[LDA] NbSSe (#160), nanosheet, layer number N = 1: N(E) within ~0.2 eV of EF = 0.901 states/eV per atom
[r²SCAN+D3(BJ)-ATM] TaSnS4 (#10), nanosheet, layer number N = 1: WF = 5.59 eV
[PBE+D3(BJ)] Au2Na (#227): N(E) within ~0.4 eV of EF = 0.238 states/eV per atom
[r2SCAN] beta-WB (Cmcm): N(E) within ~0.2 eV of EF = 0.380 states/eV per atom, mean Fermi velocity ⟨vF⟩ = 6.942 10⁵ m/s
[PET-OMat-S (machine-learned potential)] AgCuS (Cmcm), (100) surface, 5.8 Å film: E_surf = 0.21 J/m2
[r2SCAN] HfNbAlC (#164), (10-10) facet, t_film = 13.9 Å (remark: doubtful: it includes the strain energy of another functional's geometry): E_surf = 2.74 J/m2
[HSE06@PBE] ordered Sn0.5Ge0.5Bi2Te4 (#8), nanosheet, layer number N = 1: theoretical Eg = 0.54 eV
[PBE] CdFeO2 (I4122): atomic volume = 13.6 Å3/atom
[PBEsol] HfNbC2 (#166), neutral C vacancy defect, 28 atoms/cell: N(E) within ~0.4 eV of EF = 0.278 states/eV per atom
[WC] D022 titanium trialuminide, (100) facet, t_film = 3.8 Å: theoretical Eg = 0.00 eV; vs experiment: bulk TiAl3 (phase not stated): band gap = 0 eV (metallic, no gap)
[LDA] ZrTaSnSe6, sheet: N(E) within ~0.4 eV of EF = 0.307 states/eV per atom
[MACE-MPA-0 (machine-learned potential)] BaPb2Ti3O9 (#156) (remark: doubtful: the cell and its end members may not have kept one structure): excess enthalpy over a mechanical mixture of R3m BaTiO3 and R3m PbTiO3 = -2.600 meV/atom
[PBEsol+D3(BJ)] In2Ga3AlN6 (#8), Ge on the In site (site 2 of 2), on 1 of 6 sublattice sites (remark: doubtful: it includes the strain energy of another functional's geometry): substitutional energy = 0.20 eV
[MACE-MPA-0 (machine-learned potential)] ordered Mg0.5Zn0.5SiO3 (#146): arithmetic mean of the Voigt and Reuss shear moduli = 89.52 GPa, E_Hill = 230.1 GPa, elastic stiffness constant C11 = 392.2 GPa, elastic stiffness constant C12 = 142.0 GPa, elastic stiffness constant C13 = 71.85 GPa, elastic stiffness constant C33 = 288.1 GPa
[PBEsol] hcp Mg (P63/mmc): cell length a = 3.183 Å, c-axis length = 5.121 Å, density = 1.796 g/cm³, average nearest-neighbour interatomic distance = 3.152 Å, Mg–neighbour distance averaged over the 12 closest atoms = 3.167 Å; vs experiment: a = 3.209, c = 5.21 Å (298 K), density = 1.74 g/cm³ (HCP, 298 K)
[PBE+D3] α-stannous oxide, nanosheet, 5 ML: theoretical direct band gap = 1.810 eV; vs experiment: bulk SnO (P4/nmm): smallest direct gap = 2.5 eV
[LDA (VWN)] HfTiO4 (I41md) (remark: doubtful: it includes the strain energy of another functional's geometry): excess enthalpy over a mechanical mixture of P42/mnm TiO2 and P42/mnm HfO2 = 21.63 meV/atom
[r²SCAN+rVV10] ordered GaSe0.25S0.75 (#8), nanosheet, layer number N = 1 (remark: doubtful: it includes the strain energy of another functional's geometry): ΔHf = -0.73 eV per atom
[PBEsol] ZnGeCS (#24), Se on the S site, on 1 of 8 sublattice sites: substitutional energy = 0.51 eV
[PBE] 2H-SiC (P63mc), neutral Li interstitial, under +1.5% of biaxial strain in the (0001) plane, 36-atom cell, C-rich: energy of formation = 2.92 eV
[LDA] NiSi, (001) film, about 8 Å thick, with Al for the outermost Si (remark: doubtful): N(E) within ~0.2 eV of EF = 0.355 states/eV per atom
[WC] GeSi2N4 (#6), C on the N site (site 2 of 8), 6.25% C substitution: net μ_spin per cell = 1 μ_B, largest atomic spin magnetic moment = 0.243 μ_B
[PBE] SnGe (F-43m): atomic volume = 29.9 Å3/atom
[r2SCAN] diamond cubic Si (Fd-3m): polycrystalline longitudinal sound velocity = 9.044 km s⁻¹, polycrystalline shear wave velocity = 5.464 km s⁻¹, ΘD (elastic) = 661.1 K; vs experiment: longitudinal speed of sound = 9 km/s (293 K), transverse speed of sound = 5.5 km/s, Debye temperature = 640 K (diamond, 300 K)